DFT results

We ran HSE06 ΔSCF on r2SCAN+rVV10 geometries on a C atom (in a molecule with no bond to the surface; bonded to H, O and C) of intact adsorbed benzaldehyde on silanol-terminated SiO$_2$ (α-cristobalite, (101) face) with 4.9 single ≡Si–OH sites per nm² (areal coverage of 0.61 per square nanometer) (remark: not checked against measurements; less sure, as electrons probably drifted into a level that the hole pulls down) and found that its core-level C 1s binding-energy shift (relative to C bonded to H, O and C in gaseous benzaldehyde) is 0.29 eV.